An isolated 1.76 nm thick (111) slab of cubic Rh (#225) (slab of 8 atomic layers, ordered H adlayer (8 atoms/nm²) on the top surface, 300 K, transport along [1-21]) was studied in RPBE on rescaled r2SCAN geometries (remark: not checked against measurements; functionals differ widely on its moments; for the clean film: the relaxation wasn't fully converged), where its ballistic conductance relative to the clean film along the same crystal direction equals 0.974. Within r2SCAN meta-GGA, a free-standing 1.11 nm thick (111) film of Ir (Fm-3m) (5 atomic layers, with 7.8 H atoms/nm² adsorbed in an ordered layer on the top face, 300 K, current along [10-1]) (remark: not checked against measurements; for the clean film: its moments are unsure) is found to have a ballistic conductance relative to the clean film along the same crystal direction of 0.802. Within RPBE on rescaled r2SCAN geometries, a free-standing 0.78 nm thick (001) film of MoSi2 (I4/mmm) (6 atomic layers, both faces Si-terminated and cut 1.29 Å above the next Mo layer, with 9.7 Cl atoms/nm² adsorbed in an ordered layer on the top face, 300 K, current along [110]) (remark: not checked against measurements; the adsorbed atoms are so close that they probably repel and overlap; for the clean film: very sensitive to the Fermi level) is found to have a ballistic conductance relative to the clean film along the same crystal direction of 1.72. An isolated 1.77 nm thick (001) slab of tetragonal NbAs (#109) (12-atomic-layer asymmetric slab, ordered N adsorption on the Nb-terminated top side at 8.3 × 10¹⁴ atoms/cm², 300 K, conduction along the low-conductance in-plane <100> axis) was studied in r2SCAN meta-GGA (remark: not checked against measurements; for the clean film: magnetic here, unlike the bulk, perhaps spuriously), where its ballistic conductance relative to the clean film along the same crystal direction equals 1.15. A free-standing 0.72 nm thick (0001) film of TaN (P-6m2) (5 atomic layers, both faces Ta-terminated, with 6.7 O atoms/nm² adsorbed in an ordered layer on the top face, 300 K, current along [11-20]) was studied in PBEsol + non-self-consistent spin-orbit coupling on rescaled r2SCAN geometries (remark: not checked against measurements; a slightly lower magnetic state may exist; for the clean film: functionals differ widely on its moments), where its ballistic conductance relative to the clean film along the same crystal direction equals 0.913. Within RPBE on rescaled r2SCAN geometries, a free-standing 0.62 nm thick (111) film of NiSi2 (Fm-3m) (6 atomic layers, both faces Si-terminated and cut 0.78 Å above the next Ni layer, with 8 F atoms/nm² adsorbed in an ordered layer on the top face, 300 K, current along [10-1]) (remark: not checked against measurements; for the clean film: a slightly lower magnetic state may exist) is found to have a ballistic conductance relative to the clean film along the same crystal direction of 0.991. An isolated 1.9 nm thick (110) slab of cubic RuAl (#221) (slab of 9 atomic layers, ordered F adlayer (7.9 atoms/nm²) on the top surface, 300 K, transport along [001]) was studied in r2SCAN meta-GGA (remark: not checked against measurements; for the clean film: magnetic here, unlike the bulk, perhaps spuriously; for the clean film: functionals differ widely on its moments), where its ballistic conductance relative to the clean film along the same crystal direction equals 0.963. A free-standing 1.1 nm thick (100) film of Mo (Im-3m) (7 atomic layers, with 10.1 F atoms/nm² adsorbed in an ordered layer on the top face, 300 K, current along [011]) was studied in PBEsol on rescaled r2SCAN geometries (remark: not checked against measurements; for the clean film: functionals differ widely on its moments), where its ballistic conductance relative to the clean film along the same crystal direction equals 0.781. Within r2SCAN meta-GGA, an isolated 1.07 nm thick (001) slab of orthorhombic TiSi2 (#70) (axes a, b, c in increasing length, film of 5 atomic layers with an ordered F adsorbate layer of 5.1 atoms per nm² on top, conduction along [1-10] at 300 K) (remark: not checked against measurements; for the clean film: magnetic here, unlike the bulk, perhaps spuriously; for the clean film: functionals differ widely on its moments) is found to have a ballistic conductance relative to the clean film along the same crystal direction of 0.919. A free-standing 0.72 nm thick (100) film of NiAl (Pm-3m) (5 atomic layers, both faces Al-terminated, with 6.1 N atoms/nm² adsorbed in an ordered layer on the top face, 300 K, current along [010]) was studied in PBEsol on rescaled r2SCAN geometries (remark: not checked against measurements; for the clean film: a slightly lower magnetic state may exist), where its ballistic conductance relative to the clean film along the same crystal direction equals 0.654.